Computed values

monoclinic barium titanium oxide(001) slab (space group C2/m, monoclinic), 12.1 Å thick film
functional: GAM
ionization potential: 5.89 eV

HgIn4P4S (space group R3m), (11-20) surface, 6.2 Å film
functional: DFT (r2SCAN)
ionization potential: 5.52 eV

Cs2CuBrCl6 (space group I4/mmm), (100) surface, 7.5 Å film
functional: hybrid DFT (HSE06)
ionization potential: 7.52 eV

yttrium monoaluminate, (010)-oriented film, thickness ≈ 11 Å, indices referred to the ordered cell, Se substituted for the outermost O
functional: vdW-DF3-opt1
ionization potential: 5.55 eV

orthorhombic Rb$_4$FrH$_5$(100) slab (space group Immm, orthorhombic), 8.5 Å thick film
functional: hybrid DFT (HSE06)
ionization potential: 3.68 eV

orthorhombic ScAsTe(010) slab (space group Pnma, orthorhombic), 7.8 Å thick film
functional: hybrid DFT (HSE06)
ionization potential: 4.97 eV

trigonal Pb$_3$SSe$_2$(11-20) slab (space group P-3m1, trigonal), 4.3 Å thick film
functional: DFT (PBEsol)
ionization potential: 4.80 eV

CoBa$_2$N$_2$, (001)-oriented film, thickness ≈ 13 Å, indices referred to the ordered cell, C substituted for the outermost N
functional: PBEsol+SOC
ionization potential: 2.37 eV

α-MgCl2 (space group R-3m), sheet, 4 layers
functional: rSCAN
ionization potential: 8.56 eV

AgCuAl2S4 (space group I-42m), (100) surface, 5.3 Å film
functional: DFT (PBEsol)
ionization potential: 5.90 eV

H2HgNCl (space group Pmma), sheet, 2 layers
functional: rVV10
ionization potential: 7.82 eV

double perovskite ZrLa$_2$MgO$_6$(010) slab, 5.8 Å thick film
functional: r2SCAN+D3(BJ)
ionization potential: 5.37 eV

tetragonal TaNa$_2$CsS$_4$(100) slab (space group I-42m, tetragonal), 14.4 Å thick film
functional: TM
ionization potential: 5.90 eV

tetragonal Ba$_2$Se$_3$(110) slab (space group I4$_1$md, tetragonal), 12.8 Å thick film
functional: DFT (r2SCAN)
ionization potential: 4.82 eV

monoclinic InCdLiSe$_3$(010) slab (space group Cm, monoclinic), 4.2 Å thick film
functional: hybrid DFT (HSE06)
ionization potential: 6.60 eV

NaAuO2 (space group Cmcm), (100) surface, 9.0 Å film
functional: r2SCAN+D4
ionization potential: 4.76 eV